First-principles data

La2IrAu [R-3m] was studied in r²SCAN, where its absorptive part of the interband relative permittivity at 0.5 eV equals 60, its absorptive part of the interband relative permittivity at 0.75 eV equals 18, its absorptive part of the interband relative permittivity at 1 eV equals 14, its absorptive part of the interband relative permittivity at 1.25 eV equals 22, its absorptive part of the interband relative permittivity at 1.5 eV equals 27 and its absorptive part of the interband relative permittivity at 2 eV equals 14.
C18H22N2O4 [P-1] was studied in r²SCAN+rVV10 shifted to the HSE06 gap, where its n(589 nm) at 31° from the b axis equals 1.51, its refractive index nearly perpendicular to (100) at a wavelength of 589 nm equals 1.79 and its refractive index at 589 nm at 29° to the c axis equals 1.82.
Within r²SCAN+rVV10 shifted to the HSE06 gap, BaPbMnSe3 [Cmcm] is found to have a refractive index along the a axis at 589 nm of 2.97, an index of refraction along b at a wavelength of 589 nm of 2.85 and a n (E ∥ c, λ = 589 nm) of 3.19.
RbAgH2 [I-42d] was studied in r²SCAN, where its electron effective mass for density of states calculations equals 1.3 m0, its N_c at 300 K equals 3.5e+19 cm^-3, its energy distance from the lowest conduction band to the next equals 0.45 eV, its valence-band hole effective mass equals 0.73 m0, its m*_DOS,h equals 0.85 m0 and its effective density of states for holes at T = 300 K equals 2e+19 cm^-3.
RbHBrF [Cm] was studied in r²SCAN+rVV10 shifted to the HSE06 gap, where its refractive index at 589 nm at 37° to the c axis equals 1.56, its index of refraction along b at a wavelength of 589 nm equals 1.57 and its principal refractive index at 589 nm (38° from a) equals 1.65.
La17Al4Si9N33 [F-43m] was studied in r²SCAN+SOC, where its energy separation of the spin-split valence bands equals 0.00 meV and its SOC-induced conduction-band spin splitting equals 0.00 meV.
Within r²SCAN, Zr5O2N [C2/c] is found to have a minimum zirconium–nitrogen bond distance d_min of 2.25 Å and a minimum zirconium–oxygen bond distance d_min of 2.26 Å.
HfPd6Bi [P4/mmm] was studied in r²SCAN, where its elastic constant C11 equals 227 GPa, its elastic constant C12 equals 133 GPa, its elastic constant C13 equals 125 GPa, its elastic constant C33 equals 217 GPa, its elastic constant C44 equals 61.0 GPa and its elastic constant C66 equals 79.9 GPa.
RhPt9Ga2 [P4/mmm] was studied in r²SCAN, where its ΔH_f equals -0.29 eV per atom.
C12H20N2O2 [P-1] was studied in r²SCAN+rVV10, where its mean Bader effective charge Q_B of C equals 0.35 e, its mean Bader effective charge Q_B of H equals 0.04 e, its mean Bader effective charge Q_B of O equals -1.23 e and its mean Bader effective charge Q_B of N equals -1.31 e.
LaCu5P3 [Cmcm] was studied in r²SCAN, where its number of 5d electrons per lanthanum atom in filled states equals 2.2, its band center ε_5d − E_F of occupied La states equals -3.52 eV, its number of 4f electrons per lanthanum atom in filled states equals 0.3, its band center ε_4f − E_F of occupied La states equals -1.77 eV, its number of 3d electrons per copper atom in filled states equals 9.7 and its band center ε_3d − E_F of occupied Cu states equals -3.58 eV.
Cu3Au12Al [P4/mmm] was studied in r²SCAN, where its minimum copper–gold bond distance d_min equals 2.82 Å, its nearest-neighbour Au–Au distance equals 2.83 Å and its minimum gold–aluminum bond distance d_min equals 2.85 Å.
TaV2Te6 [C2/m] was studied in r²SCAN+rVV10, where its V_zz(Ta) equals -18.7 ×10²¹ V/m², its quadrupole asymmetry parameter for tantalum equals 0.15, its magnitude of C_Q(Ta) equals 1435 MHz, its position of the highest-frequency peak in the tantalum NQR spectrum equals 307 MHz, its V_zz(V) equals -3.75 ×10²¹ V/m² and its quadrupole asymmetry parameter for vanadium equals 0.93.
Sr2AuAl7 [P-4m2] was studied in r²SCAN, where its average Bader volume per Sr atom equals 19.4 Å3, its average Bader volume per Au atom equals 32.7 Å3 and its average Bader volume per Al atom equals 20.8 Å3.
YUC2 [R-3m] was studied in r²SCAN, where its N(E_F) with SOC equals 0.42 per eV per atom.
Within r²SCAN+rVV10, NaGdBr4 [P-1] is found to have an energy above the convex hull of 19 meV per atom, an E_coh of 3.88 eV per atom and a density of 4.73 g/cm3.